First-principles data

cubic double perovskite Sr2GaSbO6 by DFT-PBE (remark: doubtful: it includes the strain energy of another functional's geometry) → ΔE relative to P4/mbm -0.86 meV per atom
orthorhombic SrHfO3 (strontium hafnate) (space group Cmcm, orthorhombic) by DFT (LDA) (remark: doubtful: it includes the strain energy of another functional's geometry) → ΔE relative to P4/mbm -9.72 meV per atom
tausonite (strontium titanate) by rigid-ion Morse (force field) → ΔE relative to P4/mbm 0.00 meV per atom
cubic CsGeI3 (space group Pm-3m) by r2SCAN+rVV10 (remark: doubtful: it includes the strain energy of another functional's geometry) → ΔE relative to P4/mbm 10.08 meV per atom
RbAlF4 (space group P4/mmm) by PW91 (remark: doubtful: it includes the strain energy of another functional's geometry) → ΔE relative to P4/mbm -0.16 meV per atom
orthorhombic KBaI3 (space group Pnma, orthorhombic) by WC → ΔE relative to P4/mbm -63.93 meV per atom
L12 Pt3Al by MEAM (force field) → ΔE relative to P4/mbm 0.00 meV per atom